First-principles data

Formula & Space group & Case & Functional & Remark & Result & experiment \\
\hline
RbScGaF$_7$ & #38 & +1.2% uniaxial strain along [001] & DFT-PBEsol & - & total energy per atom referenced to zero strain 0.304 meV atom⁻¹; uniaxial tensile stress (negative in compression) 1.040 GPa & - \\
Cd$_2$Hg$_4$S$_3$Se$_3$ & #156 & - & Stillinger-Weber (force field) & - & cell volume per atom 26.4 Å^3/atom & - \\
InAlP$_2$ & #115 & - & DFT-PBEsol & - & hole conductivity effective mass (directional harmonic mean) 0.248 mₑ & - \\
Sc$_2$OS$_2$ & #129 & - & HISS & doubtful & calculated smallest direct gap 0.912 eV & - \\
La2GaTe & P4/mmm & - & r2SCAN+D4 & doubtful: it includes the strain energy of another functional's geometry & enthalpy of formation -1.19 eV atom⁻¹ & - \\
L12 Fe$_3$Ge & - & +1% biaxial strain in the (001) plane & TPSS & - & net magnetization 1.68 μB/atom & unstrained Fe3Ge (cubic, Pm-3m): saturation moment per atom = 1.65 μB \\
delafossite LaCuO2 & R-3m & -1.6% biaxial strain in the (10-10) plane & DFT-r2SCAN & - & CBM effective mass 0.69 mₑ & - \\
B8 baria & - & - & DFT-PBEsol & - & median optical transition energy E$_{med}$ 7.325 eV & - \\
ZnCdMnNbO$_6$ & #1 & spins alternating (001) planes & DFT-HSE06 & doubtful: it includes the strain energy of another functional's geometry & E − E$_{FM}$ (FM-initialized reference) -0.44 meV per Mn atom & - \\
VSiO$_2$ & #166 & - & DFT-r2SCAN & - & enthalpy of formation -1.84 eV atom⁻¹ & - \\
Ca$_2$ZrTiO$_6$ & #123 & - & DFT-HSE06 & - & calculated band gap E$_g$ 3.18 eV & - \\
FeCoPtNi & #47 & - & PET-OMat-S (machine-learned potential) & - & cell volume per atom 12.4 Å^3/atom & - \\
Sr$_2$HfPtO$_6$ & #12 & at 20 GPa & DFT-HSE06 & - & CBM effective mass 0.46 mₑ & - \\
Au$_2$Pb$_3$ & #194 & - & vdW-DF & - & density of electronic states g(E) within roughly 0.2 eV on either side of the Fermi level 0.542 states/eV per atom & - \\
Re$_2$Co$_2$Pd$_2$GaAl & #115 & - & PET-OMat-S (machine-learned potential) & - & Hill shear modulus 51.05 GPa; Hill Young's modulus E$_H$ 141.6 GPa; elastic constant C$_{11}$ 233.5 GPa; elastic constant C$_{12}$ 205.1 GPa; elastic constant C$_{13}$ 170.6 GPa; elastic constant C$_{33}$ 330.6 GPa & - \\
NpFe2Si2 & I4/mmm & - & PBEsol+SOC & - & net magnetization 0.42 μB/atom & - \\